First-principles data

L12 Rh$_3$Ti (uniaxially strained by -3% along [001]) was studied in PBEsol, where its lowest optical phonon at the zone centre (negative if imaginary) equals 167.5 cm⁻¹.